Simulation summary

Formula  Space group  System  Functional  Remark  Result
WOCl4 + HCl → W(OH)Cl5 (addition, gas phase)  -  -  ωB97X-D3(BJ)  -  Hirshfeld stockholder charge of the first reactant's tungsten atom 0.69 e; R_H–Cl (reacting bond in reactant 2) 1.28 angstrom; Mayer bond order of the second reactant's reacting hydrogen–chlorine bond 0.99
β-silicon nitride  -  Re dopant on a Si site (ReSi), net spin moment: 1 μB for charge +2, 2 μB for charge +1  HISS  -  total mass-weighted distortion ΔQ (+2/+1) 2.02 amu^½ Å; maximum atomic displacement between charge states +2 and +1 0.12 angstrom
Al(CH3CH(CH2)CH3)(Me-amd) adsorbed on Al/Sc-terminated Al3Sc(111)  -  Me-amd: N,N'-dimethylacetamidinate  rev-vdW-DF2  -  net atoms-in-molecules (AIM) charge of the adsorbate -0.07 e; ΔWF on adsorption, 2.03 nm² per adsorbate -0.63 eV; highest harmonic vibrational frequency of the adsorbate 3036 1/cm
the reaction Rh(acac)3* → Rh(CH3C(O)CHC(CH2)O)(acac)2* + H* on Rh(111) precovered with 23.5 B per nm²  -  1.57 nm² cell, acac: acetylacetonate  optB88-vdW//rev-vdW-DF2  the same calculation in rev-vdW-DF2 missed its lab check on clean surfaces' barriers; the surface itself rearranges; the layer rearranges into a higher form than its reference, and a lower one may exist; the layer has a lower arrangement that the search missed; the search may have missed a lower arrangement of the layer  Ea of the reverse step, with the products adsorbed apart as the reference 3.73 eV
gaseous IrCl2⁻  -  anion of: iridium dichloride  ωB97M-V//ωB97X-D3(BJ)  -  multiplicity of the most stable spin state 3
clean Si0.25Ge0.75(001)-2×1  -  band of the Si-H stretch of SiH bonded to two Cl and Si (one mode per cell) at the reacting site after the step SiH2Cl2(g) → SiHCl2* + H* (at the two atoms of one dimer (bare Si and bare Si)), cell area 2.5 nm²  r2SCAN+rVV10  the product may have lower forms  bond length averaged over the stretching bonds 1.481 angstrom; bond-parallel Cartesian force constant k∥ between the two bonded atoms 17.1 eV/Å²
amorphous In-Ga-Zn oxide (In:Ga:Zn = 2:1:3)  -  In atom (bonded to 6 O; 3.52 Å from the defect) at an O vacancy (charge 0; the missing O was bonded to 2 In and 1 Zn; nearest metals Zn at 1.7 Å, In at 1.9 Å, In at 2.1 Å, In at 3.3 Å and Zn at 3.5 Å)  HSE06 on r2SCAN geometries  such values missed their lab check, which had only other elements; a learned potential made the glass; it may ionize in a larger cell  C_Q(¹¹⁵In) 150 MHz
amorphous SiO2 with 4.1 OH groups/nm²  -  O atom (in a molecule with no bond to the surface; bonded to C; accepting 2 H bonds from O) of intact adsorbed butanal, surface coverage 0.69 nm⁻²  HSE06 ΔSCF on r2SCAN+rVV10 geometries  not checked against measurements; one small patch, and a learned potential made the glass; the surface is metastable, as it has a lower form; at best metastable, as a reacted form is lower  core-level O 1s binding-energy shift (relative to O bonded to C in gaseous butanal) 0.44 eV
ruthenium aluminide  Pm-3m, #221  Sn dopant on an Al site (SnAl)  DFT (r2SCAN)  -  net Bader charge of tin 0.60 e; local magnetic moment on Sn 0.0 μB; defect relaxation volume 6.6 Å³; shortest Sn-Ru interatomic distance 2.63 angstrom; shortest Sn-Al interatomic distance 3.02 angstrom
trigonal lithium niobate  -  Zn dopant on a Nb site (ZnNb)  DFT (r2SCAN)  -  unpaired-spin count for q = +3 0.0; unpaired-spin count for q = +2 1; unpaired-spin count for q = +1 0.0; unpaired-spin count for q = -3 0.0; local magnetic moment on the Zn atom in charge state +2, within its PAW sphere 0.01 μB
polar orthorhombic (Pca21) Hf0.5Zr0.5O2 with Y on 12.5% of the cation sites and Nb on 12.5% of the cation sites  -  stress-free, one quasi-random Hf12Zr12Y4Nb4O64 cell  DFT (r2SCAN)  not checked against measurements  theoretical E_gap (counting any defect levels) 3.49 eV
Hf on Mo's site beside an adatom of H in free-standing monolayer 2H-MoS2  -  -  hybrid DFT (HSE06)  the same atoms are lower as another defect; not checked against measurements  formation energy when neutral (from hcp Hf, H2 gas and bcc Mo) -0.01 eV